{"formula": "alpha-BeCl2", "sg": "No. 72", "case": "Se_Cl, 1 in 20", "xc": "rVV10", "net spin moment of the cell [μB]": 1, "largest spin moment on one atom [μB]": 0.362}
{"formula": "tetragonal Al2NP", "sg": "No. 115", "case": "(100)-oriented surface, 5.3 Å film", "xc": "PBEsol+D3", "remark": "doubtful: it includes the strain energy of another functional's geometry", "surface energy [J/m2]": 1.59}
{"formula": "MgZn4Te5", "sg": "Cm", "case": "neutral Zn vacancy (site 1 of 4), 30-atom cell", "xc": "r²SCAN+D3(BJ)", "remark": "doubtful", "calculated widest gap near the Fermi level [eV]": 1.641}
{"formula": "wurtzite GeC", "sg": "P63mc", "case": "(10-10) surface, 5.6 Å film, hydrogen-capped", "xc": "PBEsol", "ionization energy [eV]": 4.58}